Computed values

RPBE//r2SCAN+rVV10 gives the etch step (*Si)2(*SiH)SiH + F2(g) → (*Si)(*SiH)SiHF + *SiF (F2 breaking the Si-Si back bond; doped with P; P in place of a subsurface Si, two bonds from the site) on silicon (100) surface in the 2×1 reconstruction with one hydrogen atom at each end of every dimer (supercell cross-section 1.18 nm²) (remark: not checked against measurements; a state is metallic, and so sensitive to the k-mesh) a reaction energy (from the separated reactants to the product, at the best site found) of -5.99 eV.

LAK on r2SCAN geometries predicts that an O atom (bonded to 1 In and 2 Ga; 3.47 Å from the defect) at interstitial H (charge -1; as a hydroxyl; nearest metals Ga at 2.4 Å, In at 2.5 Å, In at 2.6 Å, Ga at 2.6 Å and Ga at 2.8 Å) in amorphous In-Ga mixed oxide with a molar In-to-Ga ratio of 1:1 (remark: such values missed their lab check; a learned potential made the glass; it may ionize in a larger cell; metals trap two of the electrons, and in HSE06 such forms are almost never as stable as charge +1; includes a lasting rearrangement of the glass) has a quadrupole coupling C_Q of ¹⁷O of 4.50 MHz.

transition-state theory with Eckart tunneling on PBE0-D3(BJ)//ωB97X-D3(BJ) gives the gas-phase reaction HN(CH3)2 + SiCl(OSiH3)3 → HCl + Si(OSiH3)3(N(CH3)2) (second reactant: a molecular model of a chloride; surface modeled: silica) (remark: not checked against measurements; overstated, as the saddle lies below the reactants) a log10 of the rate constant in cm³ molecule⁻¹ s⁻¹ (100 °C, high-pressure limit) of -17.9, a log10 of the rate constant in cm³ molecule⁻¹ s⁻¹ (200 °C, high-pressure limit) of -17.5, a log10 of the rate constant in cm³ molecule⁻¹ s⁻¹ (300 °C, high-pressure limit) of -17.3 and a log10 of the rate constant in cm³ molecule⁻¹ s⁻¹ (400 °C, high-pressure limit) of -17.0.

PBEsol on HSE06 geometries gives the (Hf$_\text{Si}$–F$_\text{O}$) defect complex in quartz (SiO$_{2}$) in P3$_{2}$21 (charge 0, spin 1/2, about C1 symmetry, nucleus: O with 1 Si at 1.60 Å and 1 Hf at 1.92 Å, 3.55 Å from the atom with the most spin) (remark: this charge is never the stable one) an isotropic ¹⁷O hyperfine coupling a of -9.79 MHz, an axial ¹⁷O hyperfine coupling b (A∥ = a + 2b) of -1.50 MHz, a quadrupole coupling eQVzz/h of ¹⁷O of -2.89 MHz and a net spin on the atom (in its Voronoi cell) of 0.027 electrons.

HSE06 hybrid DFT predicts that V_O in a-In-Ga-Zn-O (In:Ga:Zn = 1:1:2) (realization no. 8 of the 162-atom cell, electron chemical potential at the CBM, atomic reference ½O$_{2}$) (remark: a learned potential made the glass; not checked against measurements; corrected for the glass's own relaxation) has a formation energy at the most stable site (charge +2) of 2.34 eV.

r2SCAN meta-GGA predicts that CaAu2 in Imma (remark: not checked against measurements) has a ballistic conductance per area (across the (001) plane) of 0.484 ×10¹⁵ S/m², a ballistic conductance per area (across the (100) plane) of 0.522 ×10¹⁵ S/m², a ballistic conductance per area (across the (010) plane) of 0.371 ×10¹⁵ S/m², a ballistic conductance per area (across the (110) plane) of 0.514 ×10¹⁵ S/m², a ballistic conductance per area (across the (101) plane) of 0.518 ×10¹⁵ S/m² and a ballistic conductance per area (across the (011) plane) of 0.432 ×10¹⁵ S/m².

PW6B95-D3(BJ)//ωB97X-D3(BJ) predicts that the vapor-phase reaction of Rh(acac)(CO) with GeH$_{4}$ to form the oxidative-addition product RhH(GeH$_{3}$)(acac)(CO) (acac: acetylacetonate) (remark: the same calculation in ωB97M-V missed its lab check on transition metals' reaction enthalpies) has a reaction enthalpy at 298 K of -147.3 kJ/mol.

optB88-vdW on rev-vdW-DF2 geometries gives an ordered monolayer of the carboxylic acid C12H22O2 (R-COOH → RCOO* + H*, R = undec-10-enyl, H* on a surface anion) on ($\bar{1}$11) face of bare monoclinic ZrO$_{2}$ (packing density 2.25 molecules/nm², 1 per supercell) (remark: this kind of calculation missed its lab check; such changes were mostly too negative) a change in work function on coating (the step in the vacuum level, with no band bending) of -1.13 eV.